LiCrSe<sub>2</sub> [P-3m1] by HISS => largest single-site spin moment (m<sub>max</sub>) 3.170 μ_B
FeNiSe4 [P21/c], (010) surface, 11.6 Å film by HSE06 (remark: doubtful: the run may have ended in a false, metastable or unconverged electronic or spin state) => largest single-site spin moment (m<sub>max</sub>) 1.361 μ_B
α-MnO<sub>2</sub>(110) surface, 20.6 Å film by r²SCAN (remark: not the ground state) => largest single-site spin moment (m<sub>max</sub>) 2.689 μ_B
La3MnAlS7 [P63] by r²SCAN (remark: not the ground state) => largest single-site spin moment (m<sub>max</sub>) 4.403 μ_B
Rb<sub>2</sub>KNbO<sub>4</sub> [I-42m], neutral H<sub>i</sub>, 32-atom cell by HLE17 => largest single-site spin moment (m<sub>max</sub>) 0.150 μ_B
Na<sub>2</sub>NiVF<sub>7</sub> [Imma], neutral v<sub>V</sub>, 44-atom cell by r²SCAN (remark: not the ground state) => largest single-site spin moment (m<sub>max</sub>) 1.679 μ_B
RbCr<sub>5</sub>S<sub>8</sub> [C2/m] by GGA-PBEsol => largest single-site spin moment (m<sub>max</sub>) 2.862 μ_B
Sr<sub>2</sub>ZrMnO<sub>6</sub> [Fm-3m] by LDA+U (remark: not the ground state) => largest single-site spin moment (m<sub>max</sub>) 2.882 μ_B